When an O dangling bond (backed by two Hf) with Cl in place of the O near the interface of amorphous HfO2 on monolayer WS2 (1.2 Å into the amorphous HfO2 from interface 1) is calculated with HISS (remark: one site in one model; shallow levels aren't counted), the stable charge state across the band gap of monolayer WS₂ is 0.00 e.